Computed values

When a sheet of SnS2 is calculated with HSEsol, the CBM depth below vacuum is 5.02 eV.

We ran EAM (force field) on W5Mo (space group #65) (uniaxially strained by -2% along [100]) and found that its volume per atom is 15.7 Å^3/atom.